At the r2SCAN+rVV10 level, YSi<sub>3</sub> (I4/mmm, No. 139) shows a shear modulus of 56 GPa and an E of 141 GPa.

At the r2SCAN level, Y<sub>4</sub>Bi<sub>3</sub>Te (I4/mmm, No. 139) shows a K<sub>0</sub> of 60 GPa.

According to r2SCAN+rVV10, K6Mn3Br14 (P3) has a K<sub>0</sub> of 12 GPa.

According to r2SCAN, Y<sub>3</sub>NiGe<sub>3</sub> (C2/m, No. 12) has a total magnetic moment per atom of 0.00 μB/atom.

According to r2SCAN, with independent particles, MnFe<sub>3</sub>Si<sub>4</sub> (R3, No. 146) (gap: HSE06) has a thickness needed to block 193 nm light to OD 3 of 44 nm, a real part of the film's complex refractive index at 193 nm of 2.99 and an extinction coefficient κ of the film at a wavelength of 193 nm of 2.28.

At the Boltzmann equation in r2SCAN level, LaTmO<sub>3</sub> (Pnma, No. 62) shows a ratio of coherence conductivity κ<sub>c</sub> to total lattice thermal conductivity κ<sub>L</sub> at 300 K (BTE with the r2SCAN functional) of 16.98 %, a ratio of largest to smallest principal lattice thermal conductivity at 300 K from the phonon Boltzmann equation at the r²SCAN level of 1.01, a r2SCAN BTE phonon thermal conductivity κ<sub>ph</sub> in the direction of poorest heat conduction at 300 K of 2.76 W/(m K), a r2SCAN BTE mode-averaged phonon linewidth normalized by frequency at 300 K of 4.29 % and a r²SCAN-calculated mean κ<sub>ph</sub> at 300 K of 2.77 W/(m K).

At the PBE0 level, RaLu<sub>2</sub>O<sub>4</sub> (Cmcm, No. 63) shows a total magnetic moment per atom of 0.00 μB/atom.

At the HSE06 level, olivine-type Mg<sub>2</sub>SnSe<sub>4</sub> shows a calculated band gap E<sub>g</sub> of 2.37 eV.

At the r2SCAN+rVV10 level, corundum-type Mg<sub>4</sub>Ta<sub>2</sub>O<sub>9</sub> (P-3c1, No. 165) shows a ΔE<sub>f</sub> of -3.14 eV atom⁻¹.

According to r2SCAN+rVV10, Ta2NiAs (P21/m) has a total magnetic moment per atom of 0.00 μB/atom.

At the HSE06 level, monoclinic Cu<sub>2</sub>SiS<sub>3</sub> (Cc, No. 9) shows a phonon thermal conductivity in the direction of highest conductivity at 300 K from HSE06 Boltzmann transport calculations of 3.31 W/(m K).

At the r2SCAN level, Ba<sub>2</sub>MnO<sub>3</sub> (C2/c, No. 15) shows a ΔE<sub>f</sub> of -2.56 eV atom⁻¹.

According to r2SCAN, the (041) surface of Hf<sub>2</sub>CuGe<sub>4</sub> (Cmcm, No. 63) has a surface energy of 1.44 J/m2.

When LaSBr (Pbca) is measured, the density is 4.72 g/cm³ (CeSI type, orthorhombic, X-ray density). At the HSE06+D3 level, LaSBr (Pbca, No. 61) shows a calculated smallest direct gap of 3.54 eV, a volumetric mass density of 4.92 g/cm^3 and a formation energy ΔE<sub>cp</sub> relative to the most competing phases of 7 meV atom⁻¹.

According to r2SCAN, Mg2IrAl (F-43m) has a shear modulus of 43 GPa and an E of 114 GPa.

At the r2SCAN level, Hf<sub>4</sub>N<sub>3</sub> (R3m, No. 160) shows a total magnetic moment per atom of 0.10 μB/atom.

At the PBEsol, harmonic level, ThPtAl<sub>6</sub> (P4/mmm, No. 123) (element: Al) shows a lowest Γ-point optical phonon frequency (PBEsol, negative if imaginary) of 58 1/cm, an ω<sub>max</sub>(Γ) (PBEsol, no NAC) of 459 1/cm, a PBEsol-calculated frequency of the lowest-lying cell-doubling phonon (negative for an unstable mode) of 18 1/cm, a largest imaginary phonon frequency from PBEsol (shown as negative, 0 if none) of 0 1/cm, a maximum phonon frequency (PBEsol) of 459 1/cm and a ⟨ω<sub>ph</sub>⟩ from PBEsol of 223 1/cm.

According to r2SCAN+rVV10, the (103) surface of La4Zn2O (I4/mmm) has a surface energy of 1.06 J/m2.

At the r2SCAN level, the (010) surface of ordered FeGa<sub>0.25</sub>Al<sub>0.75</sub> (Pmmm, No. 47) shows a surface energy of 1.81 J/m2.

Measurements on MgSiO3 (orthorhombic perovskite, Pnma) find a bulk modulus of 245 GPa (Brillouin spectroscopy). At the r2SCAN level, MgSiO<sub>3</sub> (P-1, No. 2) shows a K<sub>0</sub> of 111 GPa.

At the r2SCAN, from the Fermi surface level, YPt2B2C (I4/mmm) shows a directionally averaged Drude plasma energy of 5.04 eV.

At the r2SCAN level, the (31-1) surface of Mg<sub>7</sub>Pd<sub>2</sub>Ga<sub>2</sub> (C2/m, No. 12) shows a work function of 3.88 eV.

According to r2SCAN, Ca<sub>4</sub>Au<sub>5</sub>Ge<sub>3</sub> (Pm, No. 6) has a mean imaginary relative permittivity ε″ due to interband transitions in the 800–2500 nm range of 32.8, a volume-normalized absorption cross-section of a small spherical particle in water, averaged over λ = 700–1350 nm of 6.7 μm² per μm³ and a volume-normalized absorption cross-section of a small spherical particle in water, averaged over λ = 400–700 nm of 16.4 μm² per μm³.

At the r2SCAN level, KZn4SbO7 (P63mc) shows a shear modulus of 52 GPa and an E of 139 GPa.

At the r2SCAN+rVV10 level, La<sub>3</sub>AlTe<sub>6</sub> (Cmc2<sub>1</sub>, No. 36) shows a cell volume per atom of 35.8 Å3/atom.

According to r2SCAN, for the best-conducting or the mean polarisation, Sr<sub>3</sub>YIr<sub>8</sub> (P-4m2, No. 115) (remark: above a zero of ε1 at 0.52 eV that is too damped to count) has a lowest plasmon energy for the most conductive or the average polarisation of 21.98 eV.

According to r2SCAN+D4, Cd(OH)Cl (P-3m1) has a volumetric mass density of 4.48 g/cm^3 and a formation energy ΔE<sub>cp</sub> relative to the most competing phases of 70 meV atom⁻¹.

At the HSE06 level, ordered Mg<sub>0.5</sub>Hg<sub>0.5</sub>Te (I-42d, No. 122) shows a calculated smallest direct gap of 1.63 eV and a calculated band gap including spin-orbit coupling of 1.35 eV.

At the r2SCAN+U level, the (11-2) surface of Na<sub>3</sub>Cu<sub>2</sub>FeO<sub>6</sub> (C2/m, No. 12) shows a surface energy of 0.72 J/m2.

According to r2SCAN, Rb<sub>3</sub>Ga<sub>2</sub>As<sub>2</sub> (Immm, No. 71) (wavelength: 1550, thickness: 10) has a polarised reflectance contrast ΔR at 1550 nm of 31 points.

At the r2SCAN level, ordered Sc<sub>1.5</sub>Al<sub>0.5</sub>N (P6<sub>3</sub>/mmc, No. 194) shows a K<sub>0</sub> of 134 GPa.

According to vdW-DF3-opt2, PbAuO<sub>2</sub> (P-1, No. 2) has a volumetric mass density of 10.51 g/cm^3 and a formation energy ΔE<sub>cp</sub> relative to the most competing phases of 51 meV atom⁻¹.